ordered Sn$_{0.2}$Ge$_{0.8}$S$_{0.8}$Se$_{0.2}$ (Cm), neutral vacant S site (VS) (site 4 of 4), 30-atom simulation cell by DFT-HSE06 => calculated widest gap near the Fermi level 0.523 eV, calculated gap between filled and empty levels 0.523 eV